Q: What does r²SCAN+rVV10 give for one Co atom on free-standing monolayer 1H-WSe2 with one Se vacancy in the upper face (where it lands from above)?
A: The Bader charge on the Co atom is 0.07 e, the Hirshfeld moment on Co is 1.60 μB, the total magnetic moment is 1 μB and the r_min(Co–W) is 2.48 Å.

Q: What does r²SCAN give for vacancy-mediated migration of Co in tungsten monocarbide [P6̄m2] (substituting for C, as a complex with a vacant C site)?
A: The cobalt Bader net charge in the minimum-energy state is -0.85 e, the local magnetic moment on Co in the most stable configuration is 0.0 μB, the relaxation volume in the lowest-energy state is 7.8 Å³, the shortest Co-C distance in the lowest-energy state is 2.04 Å and the shortest Co-W distance in the lowest-energy state is 2.19 Å.

Task: estimate the r²SCAN result for cobalt replacing rhodium at the intrinsic stacking fault on the (111) plane in elemental rhodium [Fm3̄m] (remark: this method probably overstates the magnetism).
Answer: QTAIM charge of Co in the site adjacent to the fault plane 0.49 e, nearest-neighbour distance of Co at the site closest to the fault plane 2.653 Å, net atomic charge of Co from Bader analysis, far from the fault 0.49 e, nearest-neighbor distance of Co far from the fault 2.666 Å and ΔV_rel at a site remote from the fault plane -1.9 Å³

Q: What does r²SCAN give for vacancy-mediated migration of Co in ruthenium monoaluminide [Pm3̄m] (substituting for Al, as a complex with a vacant Al site)?
A: The Bader charge on Co at the saddle point is -1.24 e, the transition-state cobalt magnetic moment is 1.05 μB, the defect relaxation volume in the saddle-point configuration is -0.3 Å³, the minimum Co-Al distance at the transition state is 2.26 Å and the minimum Co-Ru distance at the transition state is 2.54 Å.

Q: What does r²SCAN give for interstitial Co at the intrinsic stacking fault on (111) in Si [Fd-3m] (charge +1)?
A: The QTAIM charge of Co at the energetically most favorable site in the fault is -0.16 e, the distance between cobalt and its closest atom at the energetically most favorable site in the fault is 2.191 Å, the net atomic charge of Co from Bader analysis, far from the fault is 0.27 e and the nearest-neighbor distance of Co far from the fault is 2.414 Å.

Task: estimate the r²SCAN result for vacancy-mediated migration of Co in tungsten silicide [I4/mmm] (substituting for Si, as a complex with a vacant Si site).
Answer: Bader charge on Co at the saddle point -0.07 e, transition-state cobalt magnetic moment 1.75 μB, defect relaxation volume in the saddle-point configuration 1.0 Å³, minimum Co-Si distance at the transition state 2.30 Å and minimum Co-W distance at the transition state 2.54 Å

Q: What does r²SCAN on r²SCAN+rVV10 geometries give for a surface Co atom (bonded to 9 Co, and to N of the adsorbate; level with the adsorbate-free surface's top heavy atom; one of 2 alike) beside reacted NF3 (split into N (on Co) and 3 × F (on Co)) on uncovered (0001) face of cobalt (areal coverage of 1.19 per square nanometer) (remark: other products may be lower)?
A: The ground-state q_Bader(Co) is 0.18 e, the q_Bader(Co) with the core hole (hole charge included) is 0.06 e, the spin magnetic moment localised on the cobalt site in the ground state (GS) is 1.55 μB and the Co local spin moment in the core-ionized state is 0.28 μB.

Q: What does r²SCAN+rVV10 give for lone cobalt atom on a free-standing one-layer GaS membrane with one missing S atom in the top face (adsorption site on approach from below)?
A: The Bader charge on the Co atom is 0.61 e, the Hirshfeld moment on Co is 1.83 μB, the total magnetic moment is 1 μB, the r_min(Co–S) is 2.19 Å and the r_min(Co–Ga) is 2.32 Å.

Task: estimate the r²SCAN result for Co migration by the vacancy mechanism in ZrN [Fm-3m] (on Zr's site, paired with a vacancy of Zr).
Answer: Bader charge on Co at the saddle point 0.67 e, transition-state cobalt magnetic moment 1.81 μB, defect relaxation volume in the saddle-point configuration -0.2 Å³ and minimum Co-N distance at the transition state 2.06 Å

Q: What does r²SCAN+rVV10 give for one cobalt atom on an unsupported 1H-phase WS₂ monolayer with one sulfur vacancy on the upper side (where the adatom comes to rest after approaching the upper face)?
A: The Bader charge on the Co atom is 0.15 e, the Hirshfeld moment on Co is 1.60 μB, the total magnetic moment is 1 μB and the r_min(Co–W) is 2.49 Å.

Q: What does r²SCAN give for substitutional Co (CoTa) in elemental tantalum [Im3̄m]?
A: The Bader charge on Co is -0.82 e, the magnetic moment on the Co atom is 1.38 μB, the Ω_rel is -7.1 Å³ and the shortest cobalt-tantalum distance is 2.79 Å.

Task: estimate the r²SCAN result for Co_i in amorphous HfO₂ (charge state +3, averaged over the lowest-energy site in each cell) (remark: a learned potential made the glass).
Answer: Bader charge on the Co atom 1.52 e and total magnetic moment 1.5 μB

Q: What does r²SCAN give for vacancy-mediated migration of Co in nickel monosilicide [Pnma] (substitutional on the Ni site, paired with a Ni vacancy, b < a < c setting)?
A: The cobalt Bader net charge in the minimum-energy state is -0.83 e, the local magnetic moment on Co in the most stable configuration is 0.0 μB, the relaxation volume in the lowest-energy state is -5.4 Å³, the shortest Co-Si distance in the lowest-energy state is 2.24 Å and the shortest Co-Ni distance in the lowest-energy state is 2.63 Å.

Q: What does r²SCAN+rVV10 give for Co adatom on freestanding h-BN monolayer with one B vacancy and 3 O substituents on its rim (adsorbed state, relaxed)?
A: The Bader charge on the Co atom is 0.10 e, the Hirshfeld moment on Co is 2.79 μB, the total magnetic moment is 3 μB and the r_min(Co–O) is 2.25 Å.

Q: What does r²SCAN+rVV10 give for Co adatom on free-standing O-doped 1H-MoTe₂ monolayer (one upper-face Te replaced by O) (where the adatom comes to rest after approaching the upper face)?
A: The Bader charge on the Co atom is 0.16 e, the Hirshfeld moment on Co is 1.06 μB, the total magnetic moment is 1 μB, the r_min(Co–O) is 1.98 Å, the r_min(Co–Mo) is 2.30 Å and the r_min(Co–Te) is 2.50 Å.

Task: estimate the r²SCAN on r²SCAN+rVV10 geometries result for a surface Co atom (bonded to 7 Si, and to I of the adsorbate; 0.5 Å below the adsorbate-free surface's top heavy atom) beside reacted HI (split into I (on Co and Si) and H (on Co)) on CoSi₂(111) (bare, Si-Co-Si termination) (areal coverage of 0.91 per square nanometer) (remark: other products may be lower).
Answer: ground-state q_Bader(Co) -0.88 e and q_Bader(Co) with the core hole (hole charge included) -0.62 e

Q: What does r²SCAN give for an extra Co atom in amorphous CaMgSi2O6 (charge 0, mean over cells) (remark: a learned potential made the glass)?
A: The Bader charge on the cobalt (Co) atom before migration is 0.66 e, the total magnetisation at the starting point of the migration path is 2 μB, the minimum Co–neighbour separation at the beginning of the migration path is 1.89 Å and the host strain energy at the start of the migration path is 4.89 eV.

Task: estimate the r²SCAN result for vacancy-mediated migration of Co in titanium(III) nitride [Fm3̄m] (substituting for Ti, as a complex with a vacant Ti site).
Answer: Bader charge on Co at the saddle point 0.83 e, transition-state cobalt magnetic moment 1.80 μB, defect relaxation volume in the saddle-point configuration 2.6 Å³, minimum Co-N distance at the transition state 1.99 Å and minimum Co-Ti distance at the transition state 2.42 Å

Q: What does r²SCAN give for Co_Sc at the (111) SISF in scandium trialuminide [Pm3̄m] (displacement vector 1/3[1̄1̄2])?
A: The QTAIM charge of Co in the site adjacent to the fault plane is -1.95 e, the nearest-neighbour distance of Co at the site closest to the fault plane is 2.426 Å, the net atomic charge of Co from Bader analysis, far from the fault is -2.32 e, the nearest-neighbor distance of Co far from the fault is 2.397 Å and the ΔV_rel at a site remote from the fault plane is -7.7 Å³.

Task: estimate the r²SCAN result for Co at an interstitial site (Coᵢ) in Ta₄N₅ [I4/m].
Answer: Bader charge on Co 0.87 e, magnetic moment on the Co atom 1.91 μB, Ω_rel 3.6 Å³ and shortest cobalt-nitrogen distance 2.17 Å

Q: What does r²SCAN on r²SCAN+rVV10 geometries give for a Co atom (in a molecule with no bond to the surface; bonded to 7 C) of intact adsorbed CoCp(CO)2 on α-cristobalite SiO2(101) with 4.9 single silanols per nm² (coverage 0.61 per nm²)?
A: The ground-state q_Bader(Co) is 0.55 e, the q_Bader(Co) with the core hole (hole charge included) is 0.46 e and the Bader electrons gained by the adsorbate upon core-hole creation (overestimates the charge transfer) is 0.07.

Task: estimate the r²SCAN result for vacancy-mediated migration of Co in tantalum diboride [P6/mmm] (substituting for Ta, as a complex with a vacant Ta site).
Answer: cobalt Bader net charge in the minimum-energy state 0.24 e, local magnetic moment on Co in the most stable configuration 0.0 μB, relaxation volume in the lowest-energy state -5.1 Å³ and shortest Co-B distance in the lowest-energy state 2.02 Å

Q: What does r²SCAN give for Co_i in amorphous Si₂N₂O (charge state +1, averaged over the lowest-energy site in each cell) (remark: a learned potential made the glass; the guest binds to a flaw of the glass in some cells)?
A: The Bader charge on the Co atom is 0.72 e and the total magnetic moment is 2 μB.

Task: estimate the r²SCAN result for Co diffusing interstitially in titanium carbosilicide [P6₃/mmc].
Answer: cobalt Bader net charge in the minimum-energy state -1.01 e, local magnetic moment on Co in the most stable configuration 0.85 μB, relaxation volume in the lowest-energy state 8.2 Å³, shortest Co-Si distance in the lowest-energy state 2.17 Å and shortest Co-Ti distance in the lowest-energy state 2.46 Å

Task: estimate the r²SCAN result for an extra Co atom in organosilicate glass (SiCOH) with one methyl group to each Si (charge +2, mean over cells' lowest sites) (remark: the glass is a bond-switching model).
Answer: Bader charge on the Co atom 1.41 e and total magnetic moment 3 μB

Q: What does r²SCAN give for vacancy-mediated migration of Co in hafnium(III) nitride [Fm3̄m] (substituting for Hf, as a complex with a vacant Hf site)?
A: The Bader charge on Co at the saddle point is 0.65 e, the transition-state cobalt magnetic moment is 1.78 μB, the defect relaxation volume in the saddle-point configuration is 0.8 Å³ and the minimum Co-N distance at the transition state is 2.05 Å.

Q: What does r²SCAN give for Co diffusing interstitially in molybdenum monophosphide [P6̄m2]?
A: The Bader charge on Co at the saddle point is -0.05 e, the transition-state cobalt magnetic moment is 0.0 μB, the defect relaxation volume in the saddle-point configuration is 13.3 Å³, the minimum Co-Mo distance at the transition state is 2.20 Å and the minimum Co-P distance at the transition state is 2.40 Å.

Q: What does r²SCAN give for an extra Co atom in amorphous fluorosilicate glass (SiOF) with 7% F (q = +1 e, averaged over the simulation cells) (remark: the glass is a bond-switching model)?
A: The Q_Bader(Co) at the saddle point of the migration path is 0.83 e, the M_tot (migration transition state) is 2 μB, the distance from Co to its nearest atom at the transition state of migration is 2.06 Å and the glass strain energy at the top of the migration barrier is 0.55 eV.

Q: What does r²SCAN give for an interstitial Co atom in amorphous hydrogenated silicon carbonitride, a-SiCN:H, containing 39 at.% H (q = +1 e, averaged over the simulation cells) (remark: the glass is a bond-switching model)?
A: The Bader charge on the cobalt (Co) atom before migration is 0.65 e, the total magnetisation at the starting point of the migration path is 2 μB, the minimum Co–neighbour separation at the beginning of the migration path is 1.81 Å and the host strain energy at the start of the migration path is 0.67 eV.

Q: What does r²SCAN+rVV10 give for a lone Co atom on free-standing graphene with a 4-vacancy cluster comprising one C site and its three adjacent sites (adsorbed state, relaxed)?
A: The Bader charge on the Co atom is 0.79 e, the Hirshfeld moment on Co is 1.20 μB, the total magnetic moment is 1 μB and the r_min(Co–C) is 1.80 Å.

Task: estimate the r²SCAN on r²SCAN+rVV10 geometries result for a Co atom (bonded to 7 C, and to Hf of the surface) of intact adsorbed CoCp(CO)2 on hydroxylated monoclinic HfO2(-111), with 2.3 terminal OH and 2.3 bridging OH per nm² (coverage 0.76 per nm²) (remark: a bond of the surface opens).
Answer: ground-state q_Bader(Co) 0.47 e, q_Bader(Co) with the core hole (hole charge included) 0.38 e and Bader electrons gained by the adsorbate upon core-hole creation (overestimates the charge transfer) 0.28

Task: estimate the r²SCAN result for Co diffusing interstitially in titanium diboride [P6/mmm].
Answer: Bader charge on Co at the saddle point -0.49 e, transition-state cobalt magnetic moment 0.0 μB, defect relaxation volume in the saddle-point configuration 15.7 Å³, minimum Co-B distance at the transition state 1.88 Å and minimum Co-Ti distance at the transition state 1.92 Å